Computed values

compound & space group & theory & wavelength of the dip in R(λ) [nm] & reflectivity at the bottom of the spectral dip [%] \\
\hline
InAgAu2 & Fm-3m, No. 225 & DFT (r2SCAN) & 520 & 68 \\
Zn2NbTi5 & I4/mmm, No. 139 & DFT (r2SCAN) & 390 & 48 \\
Pd9Ba3SbP2 & P-3m1, No. 164 & DFT (r2SCAN) & 620 & 34 \\
Mg5AgSe6 & C2/m, No. 12 & DFT (r2SCAN) & 650 & 11 \\
Au4Na4Rb3 & Immm, No. 71 & DFT (r2SCAN) & 400 & 11 \\
FeY2B & R3m, No. 160 & r2SCAN+rVV10 & 630 & 54 \\
PrBi & Fm-3m & r2SCAN+rVV10 & 650 & 40 \\
Al2Ag4TiSc & P4/mmm, No. 123 & DFT (r2SCAN) & 460 & 41 \\
Al4Ga4Mn4Y & I4/mmm, No. 139 & DFT (r2SCAN) & 550 & 47 \\
LaIr3Sn2 & P6/mmm & DFT (r2SCAN) & 480 & 37 \\
AlPdIrSc & F-43m, No. 216 & DFT (r2SCAN) & 460 & 33 \\
Cu5NiSc6 & Cmmm, No. 65 & DFT (r2SCAN) & 480 & 29 \\
AlFe3 & Fm-3m, No. 225 & DFT (r2SCAN) & 480 & 49 \\
Pt3Pd2Sc4 & C2/m, No. 12 & DFT (r2SCAN) & 440 & 37 \\
Zr2Sc3N4 & C2/m, No. 12 & DFT (r2SCAN) & 400 & 23 \\
ordered LaPdAs0.5P0.5 & P-6m2, No. 187 & DFT (r2SCAN) & 430 & 38 \\
Ca3AuSn3Ge2 & P-62m & DFT (r2SCAN) & 700 & 54 \\
Cu2AgK2Cl6 & C2/m, No. 12 & r2SCAN+U+rVV10 & 470 & 5 \\
ordered Hf0.75Ti0.25Ir3 & P4/mmm, No. 123 & DFT (r2SCAN) & 690 & 47 \\
BaMg3Zn & P63/mmc & DFT (r2SCAN) & 740 & 58 \\
Al3CuCa3Ge2 & P-62m, No. 189 & DFT (r2SCAN) & 750 & 52 \\
AgMg3Sr4 & P4/mmm, No. 123 & DFT (r2SCAN) & 670 & 43 \\
FeCo4Zn2 & Cmmm & DFT (r2SCAN) & 410 & 50 \\
GaZn2Pt2Ti & Pmc21, No. 26 & DFT (r2SCAN) & 610 & 50 \\
Sr2TiIrO6 & Fm-3m & DFT (r2SCAN) & 480 & 23 \\
Sc3Ni2IrAl3 & P-62m & DFT (r2SCAN) & 440 & 46 \\
GaIn2Ni2 & Immm, No. 71 & DFT (r2SCAN) & 470 & 46 \\
GaRu5Ta4 & P4/mmm, No. 123 & DFT (r2SCAN) & 740 & 49 \\
MgNb2Rh2 & P4/mbm & DFT (r2SCAN) & 410 & 50 \\
ordered CuSe0.5S1.5 & Pm, No. 6 & DFT (r2SCAN) & 570 & 12 \\
ordered Hf0.5Ti0.5Bi2 & I422, No. 97 & r2SCAN+rVV10 & 740 & 57 \\
Mo2WTe4S2 & P3m1, No. 156 & r2SCAN+rVV10 & 530 & 37 \\